DFT results

Calculations on monoclinic Ge1 Ni1 Pd2 Pt1 Si3 [Pm] with LAK (remark: doubtful: it includes the strain energy of another functional's geometry) yield a ΔH_mix relative to PtPd2NiGe4 (Pm) and PtPd2NiSi4 (Pm) of 0.386 meV atom⁻¹.